DFT results

According to PET-MAD-S 1.6 (machine-learned potential), WSi3C4 (P3m1) has an elastic constant C44 of 103.1 GPa, a Poisson's ratio νH in the Hill approximation of 0.249, a longitudinal acoustic velocity (polycrystalline average) of 8.175 km s⁻¹, a transverse elastic wave velocity in the polycrystal of 4.728 km s⁻¹ and a Debye temperature from elastic constants of 705.1 K.
According to MACE-MPA-0 (machine-learned potential), Cu3Au (P-6m2) has an elastic constant C44 of 32.14 GPa.